{"compound": "AlAsIn₅P₅", "space_group": "P3m1", "method": "RS-DDH", "computed minimum vertical band gap [eV]": 1.067}
{"compound": "ScHf2NbO8", "space_group": "I-4m2", "method": "BLYP", "computed band gap [eV]": 2.64}
{"compound": "cinnabar-type HgSe", "space_group": "P3221", "system": "+1.2% shear strain between [11-20] and [1-100]", "experiment": "unstrained HgSe (F-43m): refractive index 3.46 (at 589 nm)", "method": "GW (G0W0@HSE06)", "E_onset (α = 10 μm⁻¹) [eV]": 2.909, "R at 589 nm [%]": 29.97, "optical constant n at 589 nm": 3.413, "optical constant k at λ = 589 nm": 0.140, "optical constant n at 193 nm": 1.472, "optical constant k at λ = 193 nm": 2.132}
{"compound": "La5P4Sb", "space_group": "C2/m", "method": "PET-OMat-S (machine-learned potential)", "polycrystalline shear modulus in the Voigt-Reuss-Hill approximation [GPa]": 36.51, "E_VRH [GPa]": 92.26, "Poisson's ratio (Voigt–Reuss–Hill average)": 0.264, "isotropic aggregate VP [km s⁻¹]": 4.601, "vt (polycrystal) [km s⁻¹]": 2.607, "Debye temperature from elastic wave velocities [K]": 280.7}
{"compound": "C49 Si₂Zr", "system": "-1% biaxial strain in the (010) plane", "method": "PET-MAD-S 1.6 (machine-learned potential)", "energy difference ΔE with respect to the unstrained lattice [meV/atom]": 2.963, "mean biaxial stress (tension positive) [GPa]": -2.879}
{"compound": "Mn5Co", "space_group": "P-62m", "system": "+4.5% shear strain between [0001] and [11-20]", "method": "r2SCAN-L", "DOS within ~0.2 eV of EF [states/eV per atom]": 1.305}
{"compound": "AuPdS₄V₂", "space_group": "P312", "system": "-0.5% uniaxial strain along [0001]", "method": "CHGNet 0.3.0 (machine-learned potential)", "cell volume per atom [A^3/atom]": 16.5}
{"compound": "B₃Fe₂Os", "space_group": "R32", "method": "DFT (r2SCAN)", "DOS within ~0.2 eV of EF [states/eV per atom]": 0.357, "polycrystalline shear modulus in the Voigt-Reuss-Hill approximation [GPa]": 188.7, "E_VRH [GPa]": 473.3, "elastic constant C11 [GPa]": 515.1, "elastic constant C12 [GPa]": 191.6, "elastic constant C13 [GPa]": 200.7}
{"compound": "Al₂B₆Zn", "space_group": "P6/mmm", "system": "on the lattice of MgAl2B6", "method": "DFT (r2SCAN)", "DOS within ~0.2 eV of EF [states/eV per atom]": 0.092}
{"compound": "SrGaSiH", "space_group": "P3m1", "system": "+1.2% biaxial strain in the (10-10) plane", "method": "GW (G0W0@HSE06)", "computed band gap [eV]": 1.12}
{"compound": "B₃InP₂Sb₂", "space_group": "Cmm2", "method": "DFT-PBEsol", "DOS within ~0.2 eV of EF [states/eV per atom]": 0.424}
{"compound": "CoGeO₃", "space_group": "R32", "system": "spins ferromagnetic", "method": "BEEF-vdW", "magnetic moment per atom [μB per atom]": 0.60}
{"compound": "C₃Ge₄Si₅", "space_group": "P3m1", "system": "+1.6% biaxial strain in the (0001) plane", "method": "DFT (LDA)", "DOS within ~0.4 eV of EF [states/eV per atom]": 0.116}
{"compound": "IOSc", "space_group": "C2/m", "system": "-2% biaxial strain in the (100) plane", "method": "DFT (LDA)", "hole effective mass mh* harmonically averaged over directions [mₑ]": 0.666}
{"compound": "Fe₂Si", "space_group": "P-3m1", "system": "+1.6% uniaxial strain along [0001]", "method": "HSE12", "magnetic moment per atom [μB per atom]": 1.58}
{"compound": "Au₆LaSi₂", "space_group": "P4/mmm", "system": "+1.6% biaxial strain in the (001) plane, other dimensions held", "method": "hybrid DFT (HSE06)", "DOS within ~0.2 eV of EF [states/eV per atom]": 0.336, "energy difference ΔE with respect to the unstrained lattice [meV/atom]": 6.714, "mean biaxial stress (tension positive) [GPa]": 3.414}